DFT results

Crystal; Symmetry; Theory; Remark; E_mix (ref. MgPb4Se5 and MgSn4Se5, both C2/m) [meV per atom]
monoclinic Pb2Sn2MgSe5; Cm, monoclinic; r²SCANh; doubtful: it includes the strain energy of another functional's geometry; -1.303